PBEsol+SOC run on CePd2Zn3 (P6/mmm, hexagonal), cell parameters taken from CeFe2Zn3 finished: DOS near EF (about ±0.4 eV) = 1.520 states/eV per atom, largest local spin magnetic moment μ_spin = 0.029 μ_B
rev-vdW-DF2 run on MoGe3S4Se4 (P3m1) finished: DOS near EF (about ±0.4 eV) = 0.378 states/eV per atom
PBEsol run on NpAlGa (P6/mmm, hexagonal) finished: DOS near EF (about ±0.4 eV) = 1.593 states/eV per atom, spin polarisation of the electronic states near the Fermi level = 38.61 %, largest local spin magnetic moment μ_spin = 3.293 μ_B
MS-PBEl run on NbCo (Pnma, orthorhombic) finished: DOS near EF (about ±0.4 eV) = 1.005 states/eV per atom
rev-vdW-DF2 run on Ti3Zr2SSe9 (P3m1) finished: DOS near EF (about ±0.4 eV) = 0.357 states/eV per atom
v2-sregTM run on TaW4MoAs6 (P3m1, trigonal), +1.6% [0001] uniaxial strain finished: DOS near EF (about ±0.4 eV) = 1.021 states/eV per atom
optPBE-vdW run on BaSr3Cd4Bi4S2 (Amm2, orthorhombic) (remark: doubtful) finished: DOS near EF (about ±0.4 eV) = 0.405 states/eV per atom
OFR2 run on CuWS4 (P2/c, monoclinic) finished: DOS near EF (about ±0.4 eV) = 0.496 states/eV per atom